First-principles data

Crystal  Symmetry  Method  Result
AlF5Rb2  P4/mmm  r2SCAN  VB1–VB2 splitting 0.21 eV
O24P6VW3  P1  r²SCAN+U  hole mass along an axis tilted 8° from [101] 19 m0; mh* (6° from b*) 25 m0; hole mass along an axis tilted 6° from [10−1] 49 m0
Er2O7Si2  P2_1/c  r2SCAN  B/G 2.13; longitudinal acoustic velocity 6.40 km s⁻¹; sound velocity vT (shear mode) 3.44 km s⁻¹; average sound velocity 3.84 km s⁻¹; Debye temperature TD 492 K; κ_min 1.4 W/m-K
Br3Cl3MoRb  Cm  r²SCAN+U+rVV10  opposite-spin valence band edge below the VBM 0.05 eV; spin splitting between the conduction band edges 1.00 eV
BaCuGdSe3  Cmcm  r²SCAN+rVV10  C44 12.0 GPa; C55 30.9 GPa; C66 42.8 GPa
Pt5SbSc  P4/mmm  r2SCAN  reflectance (λ = 450 nm) 64 %; reflectance (λ = 550 nm) 67 %; reflectance (λ = 633 nm) 63 %; reflectance (λ = 650 nm) 63 %
Au12Ba  I4/mmm  r2SCAN  C11 174 GPa; C12 80.3 GPa; C13 104 GPa; C33 134 GPa; C44 14.5 GPa; C66 7.3 GPa
AlCa2O6V  C2/m  r²SCAN + SOC  electronic band gap at the r2SCAN+SOC level 1.73 eV